{"compound": "β-Si3N4(0001), surface coverage 6.0 NH2 nm⁻² and 6.0 NH nm⁻²", "system": "reaction N-H* + N-Si(SiCl3)Cl2* → (N)2Si(SiCl3)Cl* + HCl (later ligand exchange; following N-H* + Si2Cl6 → N-Si(SiCl3)Cl2* + HCl; the grafted Si is bonded to one NH of the surface; SiCl3 = trichlorosilyl), 1.50 nm² cell", "method": "ωB97M-V//r²SCAN+rVV10 with a CCSD(T) cluster correction", "remark": "not checked against measurements; may be largely strain; other bonds change too", "reaction energy (to the separated products) [eV]": 1.75, "reaction energy (to the adsorbed products, before desorption) [eV]": 0.78, "desorption energy of the gaseous product [eV]": 0.97}
{"compound": "fragmentation of adsorbed Ta(CH2)(CH3) into Ta(CH3) and CH2 adspecies on Al-terminated Al3Ta(110)", "method": "RPBE//rev-vdW-DF2", "remark": "this method puts whole depositions too far uphill", "reaction energy (each species adsorbed separately) [eV]": 0.70}
{"compound": "the reaction C2H5* → CH3CH* + H* on Al-terminated RuAl(100)", "method": "optB88-vdW//rev-vdW-DF2", "remark": "not checked against measurements", "reaction energy (each species adsorbed separately) [eV]": 0.76}
{"compound": "OH-terminated amorphous TiO2 (4.1 OH nm⁻²)", "system": "reaction [C5H7O2]* + MoCl5 → Cl* + [C5H7O2]MoCl4* at a full inhibitor layer of acetylacetone (enol) (bound by Hacac + OH* → C5H7O2* + H2O; 2.0 per nm²), 1.46 nm² cell", "method": "HSE06-D3(BJ)//r²SCAN+rVV10", "remark": "not checked against measurements; in the adsorbed product the ligand only bridges to the surface; one patch of a glass that a learned potential made", "reaction energy (from the separated reactants to the adsorbed products) [eV]": -1.22}
{"compound": "a-Si2N2O surface with 1.7 NH2 nm⁻², 3.4 OH nm⁻² and 3.4 NH nm⁻²", "system": "reaction N-H* + Si2H6 → N-SiH3* + SiH4, 1.18 nm² cell", "method": "optB88-vdW//r²SCAN+rVV10", "remark": "not checked against measurements; its edge-sharing tetrahedra may be unusually reactive; one patch of a glass that a learned potential made; the slab has a lower form", "reaction energy (from the separated reactants to the adsorbed products) [eV]": -0.85, "reaction energy (from the separated reactants to the separated products) [eV]": -0.54, "desorption energy of the gaseous product [eV]": 0.31}
{"compound": "loss of one H atom from adsorbed HCOOH to the Ru(10-15) surface, leaving HCOO* and H*", "method": "optB88-vdW//rev-vdW-DF2", "remark": "not checked against measurements", "reaction energy (each species adsorbed separately) [eV]": -1.31}
{"compound": "surface reaction Ta(NH3)Br3(a) → Ta(NH3)Br2(a) + Br(a) on the N termination of ε-TaN(10-11)", "method": "r²SCAN+rVV10//rev-vdW-DF2", "remark": "this method puts whole depositions too far uphill", "reaction energy (each species adsorbed separately) [eV]": -0.49}
{"compound": "H-capped silicon (100)-(2×1) surface, one H on each atom of the dimers", "system": "reaction Ge2H6 → GeH2(GeH3)* + H* (opening one of the surface's Si-Si bonds), 1.18 nm² cell", "method": "HSE06-D3(BJ)//r²SCAN+rVV10", "remark": "not checked against measurements", "reaction energy (from the separated reactants to the adsorbed products) [eV]": -0.68}
{"compound": "dissociation step cyclo[CH(O)CHCHCHCHCH]_ads → C6H6_ads + O_ads on the Mo(111) slab", "method": "optB88-vdW//rev-vdW-DF2", "remark": "not checked against measurements", "reaction energy (each species adsorbed separately) [eV]": -1.16}
{"compound": "MoOBr4(a) → MoBr4(a) + O(a) on the Si-terminated (112) face of the tetragonal polymorph of MoSi2", "method": "RPBE//rev-vdW-DF2", "remark": "this method puts whole depositions too far uphill; the surface itself rearranges", "reaction energy (each species adsorbed separately) [eV]": -0.06}
{"compound": "surface reaction CH2CHCHCH2(ads) + O(ads) → CH2CHCCH2(ads) + OH(ads) on Rh(111)", "method": "RPBE//rev-vdW-DF2", "remark": "not checked against measurements", "reaction energy (each species adsorbed separately) [eV]": 0.40}
{"compound": "the reaction SiH3Br* → SiH3* + Br* on W(110)", "method": "rev-vdW-DF2", "remark": "not checked against measurements", "reaction energy (each species adsorbed separately) [eV]": -1.03}